Simulation summary

| Compound | System | Functional | Remark | Ionization potential [eV] |
|---|---|---|---|---|
| AlP | sheet | PBEsol | - | 5.53 |
| Sb2Ge3O9 | 2D sheet, uniaxially strained in-plane by +0.5%, normal to a shortest lattice vector | r2SCAN | - | 6.69 |
| MoSSe | sheet, -2% biaxial strain in its plane | PBEsol | - | 5.52 |
| SnPtSe4 | 2D sheet, in-plane strain: +1.2%, biaxial | PBEsol | - | 5.54 |
| MgP2SnS6 | 2D sheet, in-plane strain: +1.6%, biaxial | PBEsol | - | 5.78 |
| molybdenum diselenide | 2D sheet | PBEsol | - | 5.38 |
| InGaSe2 | 2D sheet | rSCAN | doubtful | 6.31 |
| TiPt2S2Se4 | 2D sheet, uniaxial strain of +2% parallel to the shortest primitive vector, no Poisson relaxation | PBE | doubtful | 5.64 |
| PbSnI4 | 2D sheet | HSE06 | - | 6.60 |
| GeBi2Te4 | 2D sheet, in-plane strain: +2%, biaxial | PBEsol | - | 5.28 |
| GeBi2Se2Te2 | 2D sheet | LDA | doubtful | 5.99 |
| LiBiBr4 | 2D sheet, in-plane strain: +0.5%, biaxial | HSE06 | - | 7.59 |
| ScSbSe3 | 2D sheet | AM05 | - | 5.55 |
| HfTeSe | sheet | rSCAN | - | 5.07 |
| WSSe | 2D sheet | r2SCAN | doubtful | 5.98 |
| W2S3Se | 2D sheet | PBEsol | doubtful | 5.35 |
| HfSnS4 | 2D sheet | revPBE | - | 6.44 |
| yttrium chloride | 2D sheet | HSEsol | - | 9.36 |
| germanium tetrafluoride | 2D sheet | PBE0 | - | 12.90 |
| ScBCO | 2D sheet, same cell size and shape as GaBCO | LDA | doubtful | 5.07 |
| Hf2ZrTiN4Br4 | sheet, +2.25% biaxial strain in its plane | r2SCAN | doubtful | 6.83 |
| InGaNb2S4Se4 | 2D sheet | PBE | doubtful | 5.48 |
| vanadium diselenide | 2D sheet, in-plane strain: -1%, biaxial | PBE | - | 5.48 |
| Sb2Se3 | sheet | LDA | - | 5.27 |